Simulation summary

Q: What does HSE06 on r2SCAN+rVV10 geometries give for an m-Hf$_{0.5}$Zr$_{0.5}$O$_{2}$ (111) slab in vacuum (P21/c, 3 cation layers) (alternating Hf and Zr planes, 4 H$_{2}$O adsorbed per 49 Å² cell on each surface) (remark: not checked against measurements; sensitive to the arrangement of H; the k-mesh can miss a band edge)?
A: The IP (surface with the higher vacuum level) is 7.16 eV, the ionization energy (IE) on the side with the lower vacuum energy is 7.05 eV, the E$_{vac}$ − E$_{CBM}$ at the surface with the higher vacuum level is 1.45 eV, the electron affinity of the surface with the lower vacuum level is 1.34 eV and the theoretical band gap (counting any surface states) is 5.71 eV.

Task: estimate the DFT-r2SCAN result for an O atom (bonded to 4 In; to 3 In without the defect; 2.56 Å from the defect) at interstitial H (charge -1; as H on metal; nearest metals In at 1.9 Å, In at 2.0 Å, In at 2.8 Å, In at 2.8 Å and In at 3.1 Å) in amorphous In$_{2}$O$_{3}$ (remark: such values missed their lab check; a learned potential made the glass; usually not the lowest form at this charge; includes a lasting rearrangement of the glass).
Answer: ¹⁷O NMR quadrupolar coupling parameter C_Q 3.75 MHz and asymmetry parameter of the nuclear quadrupole interaction 0.11

Task: estimate the harmonic transition-state theory on optB88-vdW//rev-vdW-DF2 result for the reaction HF* → F* + H* on Mo/N-terminated β-Mo2N(001) (remark: the same calculation in rev-vdW-DF2 missed its lab check on barriers).
Answer: log10 of the forward rate constant in s⁻¹ at 200 °C 13.0, log10 of the forward rate constant in s⁻¹ at 300 °C 13.0, log10 of the forward rate constant in s⁻¹ at 400 °C 12.9, log10 of the reverse rate constant in s⁻¹ at 300 °C, per site at unit coverages 0.1 and log10 of the reactive sticking coefficient at 300 °C 0.0

Task: estimate the scalar-relativistic PBE0 result for a single gas-phase pair of neutral Sc and Y atoms (most stable electronic state found, E = 0 for the dissociated atoms) (remark: not checked against measurements).
Answer: pair interaction energy at an interatomic distance of 0.25 Å 8712.9 eV, pair interaction energy at an interatomic distance of 0.3 Å 5742.4 eV, pair interaction energy at an interatomic distance of 0.35 Å 3990.1 eV, pair interaction energy at an interatomic distance of 0.4 Å 2744.3 eV, pair interaction energy at an interatomic distance of 0.45 Å 1949.4 eV and pair interaction energy at an interatomic distance of 0.5 Å 1432.6 eV

Q: What does DFT-r2SCAN give for N on O's site in amorphous In-Ga-Zn oxide (In:Ga:Zn = 10:1:1) (at an O site originally bonded to Ga at 1.87 Å, In at 2.19 Å, In at 2.31 Å) (remark: a learned potential made the glass; not checked against measurements, and a related check on crystals missed; one site in one model; in a larger cell the conduction band may take its electrons)?
A: The (+1/-1) level relative to the valence band maximum is 0.71 eV.

Task: estimate the DFT-PBEsol result for a S dopant on a Ni site (SNi) in nickel monoaluminide (NiAl) (Pm-3m, no. 221) (remark: not checked against measurements).
Answer: defect formation energy relative to the lowest-energy S site at the Ni-rich limit where a native defect becomes spontaneous 1.13 eV, defect formation energy relative to the lowest-energy S site at the Al-rich limit where a native defect becomes spontaneous 0.00 eV and formation energy above that of the most favorable S site, for chemical potentials at the middle of their allowed range 0.14 eV

Q: What does PBE0-D3(BJ)//ωB97X-D3(BJ) give for the gas-phase dissociative ionization e⁻ + BEt2Cl → BEt2 + Cl⁺ + 2 e⁻ (remark: not checked against measurements)?
A: The thermodynamic energy threshold E$_{thr}$ at 0 K is 18.26 eV.

Q: What does transition-state theory on rev-vdW-DF2//r2SCAN+rVV10 give for the reaction Ru(tmm)(CO)3 → Ru(tmm)(CO)2* + CO* (Ru(tmm)(CO)3 = tricarbonyl(trimethylenemethane)ruthenium) at a full inhibitor layer of ethanethiol (bound by EtSH → C2H5S* + ½ H2; 5.0 per nm²), less one molecule per cell, on bare TiN(100) (1.78 nm² cell, gas at 10 Pa) (remark: not checked against measurements; a higher saddle may lie on the way; from a constrained structure, not a true saddle; with estimated vibrations)?
A: The log10(r$_{net}$ / s⁻¹) per site at 150 °C, competing reactions neglected is -19.5, the log10(r$_{net}$ / s⁻¹) per site at 250 °C, competing reactions neglected is -16.3 and the log10(r$_{net}$ / s⁻¹) per site at 350 °C, competing reactions neglected is -14.0.